First-principles data

Pt2Au (space group I4/mmm), lattice fixed to that of Pt2Pd
functional: optB88-vdW
DOS near EF (about ±0.2 eV): 1.243 states/eV per atom
average vF: 3.698 10⁵ m/s

ZrNbW2N4 (space group Pmm2)
functional: AM05
DOS near EF (about ±0.2 eV): 0.294 states/eV per atom

BaPdGa (space group P4/nmm)
functional: PBEsol+SOC
DOS near EF (about ±0.2 eV): 0.702 states/eV per atom

BaGeF (space group R-3m)
functional: LDA
DOS near EF (about ±0.2 eV): 0.093 states/eV per atom

Sr3CoO6 (space group C2/m)
functional: r²SCAN
DOS near EF (about ±0.2 eV): 0.533 states/eV per atom
spin polarisation of the electronic states near the Fermi level: -99.99 %
largest on-site spin moment: 1.780 μ_B

Zr2TiAg (space group P4/mmm), on the lattice of Zr2TiCu
functional: MS1
DOS near EF (about ±0.2 eV): 0.806 states/eV per atom

Y2HfIn3 (space group P4/mmm)
functional: WC
DOS near EF (about ±0.2 eV): 0.865 states/eV per atom

W2Pt3 (space group I4/mmm), lattice fixed to that of Cr2Pt3
functional: r²SCAN
remark: doubtful: it relaxed to a cell whose proportions differ from the given one's by over 8%
DOS near EF (about ±0.2 eV): 0.718 states/eV per atom

V5Al (space group Cmmm), external pressure of 20 GPa
functional: GGA-PBEsol
DOS near EF (about ±0.2 eV): 0.955 states/eV per atom

Ti3Si (space group Cmcm)
functional: AM05
DOS near EF (about ±0.2 eV): 0.924 states/eV per atom

SrVO2 (space group R-3m)
functional: PBEsol+SOC
remark: not the ground state
DOS near EF (about ±0.2 eV): 0.818 states/eV per atom
largest on-site spin moment: 2.394 μ_B
largest orbital moment magnitude on any atom: 0.050 μ_B

TaV2W2Mo (space group Amm2), lattice fixed to that of TaNb2W2Mo
functional: HSE
DOS near EF (about ±0.2 eV): 0.834 states/eV per atom

IrPd3Cu4 (space group P4/mmm), lattice fixed to that of IrPd3Zn4
functional: PBEsol+SOC
DOS near EF (about ±0.2 eV): 1.168 states/eV per atom

WC-type NbN (space group P-6m2), at 5 GPa
functional: LDA
DOS near EF (about ±0.2 eV): 0.128 states/eV per atom

ScGe2 (space group Cmcm), +2.4% [001] uniaxial strain
functional: r²SCAN
DOS near EF (about ±0.2 eV): 0.372 states/eV per atom
E(ε) − E(0): 5.029 meV atom⁻¹
σ_uniaxial (tensile > 0): 3.674 GPa

EuIr3B2 (space group P6/mmm)
functional: LDA (VWN)
DOS near EF (about ±0.2 eV): 0.946 states/eV per atom
spin polarisation of the electronic states near the Fermi level: 76.53 %
largest on-site spin moment: 6.600 μ_B